First-principles data

- 3C-CSi, Cr at the Si position (Cr_{Si}), 3C polytype, charge 0, spin 1, about Td symmetry, nucleus: C with 3 Si at 1.88 Å and 1 Cr at 1.95 Å, 1.95 Å from the atom with the most spin, mean of 4 alike: DD-PBE0 on HSE06 geometries isotropic ¹³C hyperfine coupling constant -19.5 MHz, ¹³C anisotropic hyperfine parameter b (A∥ = a + 2b) -0.96 MHz, Voronoi spin population of the atom -0.048 electrons
- C in Fd-3m, No. 227, substitutional Pt impurity (Pt_{C}), charge +1, spin 1/2, about C3v symmetry, nucleus: C with 4 C at 1.49 to 1.56 Å, 4.35 Å from the atom with the most spin, mean of 3 alike: PBEsol on HSE06 geometries isotropic ¹³C hyperfine coupling constant 8.25 MHz, ¹³C anisotropic hyperfine parameter b (A∥ = a + 2b) 1.78 MHz, Voronoi spin population of the atom 0.019 electrons